Calculated properties

monoclinic SnLi2GeS4 (space group Cm), -0.5% (100) biaxial strain by HSE06 => volume 21 Å³ per atom
PdAu4Ag3 (space group I4/mmm), +1.2% biaxial strain in the (001) plane by SevenNet-l3i5 (machine-learned potential) => energy relative to the unstrained cell 1.265 meV/atom, mean in-plane stress, positive in tension 0.912 GPa
tetragonal InAlAu2Ti2 (space group P-4m2) by PET-OMat-S (machine-learned potential) => bulk modulus 106 GPa
spinel Ga2ZnO4 by HSE06 => mean electron mass 0.27 electron masses
monoclinic Al3CuPt4 (space group P2/m), in the Ag4CuAl3 lattice by r²SCAN => elastic Debye temperature 244.1 K
MgFe2B2 (space group I4/mmm) by PBEsol (remark: not the ground state) => density 5.367 g/cm³, mean distance to the nearest neighbour 2.079 Å, lattice constant a 3.361 Å, lattice constant c 8.633 Å, mean distance from the Fe site to its 4 nearest neighbours 2.089 Å
ZrSc2Pt3Cd3 (space group Amm2) by HSE12 => computed band gap 0.0 eV
tetragonal HfSc2MgO (space group P4/mmm) by LDA (remark: doubtful: it includes the strain energy of another functional's geometry) => energy of formation -1.3 eV per atom
rhombohedral WTi3C2N2 (space group R-3m) by PBEsol => volume 10 Å³ per atom
monoclinic Mo2As3 (space group C2/m), (001)-plane biaxial strain: +1.6%, cell clamped out of plane by PBEsol => density of states within about 0.2 eV of the Fermi level 0.403 states/eV per atom, energy relative to the unstrained cell 8.097 meV/atom, mean in-plane stress, positive in tension 4.570 GPa
trigonal FePtPdTe6 (space group P312) by MACE-MPA-0 (machine-learned potential) => energy of formation -0.3 eV per atom
monoclinic AuRuBa4 (space group C2/m) by HSE06 (remark: without LO-TO splitting) => top optical phonon 101 cm⁻¹
tetragonal AlNaSe2 (space group I4/mcm) by optPBE-vdW => elastic constant C33 106.5 GPa, elastic constant C44 14.80 GPa, Poisson's ratio (Hill average) 0.346
tetragonal SnMnSr (space group P4/nmm), at 1 GPa by r²SCAN => change in volume -2.285 %
trigonal Zn3Cd3SeTe5 (space group P3m1) by LDA => hole mass (harmonic mean over directions) 0.167 m_e
tetragonal AlGaSc2N4 (space group I-4), under uniaxial strain of -1.5% in the [110] direction by r²SCAN => energy relative to the unstrained cell 1.312 meV/atom, uniaxial stress, positive in tension -2.258 GPa